DFT results

crystal & symmetry & case & functional & result \\
\hline
MoHg7As7P6 & R3 & - & r2SCAN+rVV10 & formation enthalpy 0.14 eV per atom \\
intermetallic Fe$_{2}$Au & I4$_{1}$/amd & - & r2SCAN & bulk elastic modulus 156 GPa \\
Y2Pt2O7 & Fd-3m & Sr on Y's site & r2SCAN, against HSE06's band edges & dopant acceptor level above the VBM 0.54 eV; deepest defect level measured from the nearest band edge 0.54 eV \\
Ca4SiTe2 & Pnma & (101) surface & r2SCAN & VBM depth below vacuum 3.16 eV \\
OsTeS & P2$_{1}$3 & - & r2SCAN+rVV10 & bulk elastic modulus 167 GPa \\
tin tetrachloride(20$\bar{1}$) surface & P2$_{1}$/c & - & r2SCAN+rVV10 & surface energy γ 0.11 J/m2 \\
Ag$_{5}$AlS$_{4}$ (silver aluminum sulfide) & I$\bar{4}$ & - & HSE06 & calculated lowest direct bandgap 2.22 eV \\
Nb4VS4 & C2/m & - & r2SCAN & formation enthalpy -1.01 eV per atom \\
PbLa2Sb2Te3 & P4/nmm & - & r2SCAN+rVV10 & mass density 7.28 g/cm3; formation energy with respect to competing phases 18 meV per atom; crystal binding energy relative to isolated atoms 4.31 eV per atom; density of states at the Fermi energy 0.18 per eV per atom \\
Zr2MnGe2 & P4/mbm & (210) surface & r2SCAN & vacuum work function 3.64 eV \\
Na$_{3}$GeTeSe$_{2}$ & P2$_{1}$/c & - & r2SCAN+rVV10 & atomic volume 26.9 Å3/atom \\
Mg$_{5}$Zn$_{2}$O$_{7}$ (magnesium zinc oxide) & Cmc2$_{1}$ & (510) facet & r2SCAN & surface energy γ 1.42 J/m2 \\
NaRuO3 & R-3 & - & HSE06 & calculated band gap 2.28 eV \\
ordered MnCoNiGe$_{0.25}$Si$_{0.75}$ & P4mm & - & r2SCAN & bulk elastic modulus 201 GPa \\
PdTiF$_{6}$ (palladium titanium fluoride) & R$\bar{3}$ & - & r2SCAN & shear modulus 22 GPa; Young's modulus of elasticity 49 GPa \\
intermetallic TiTaAl$_{2}$(100) surface & I4/mmm & - & PBEsol & vacuum work function 4.15 eV \\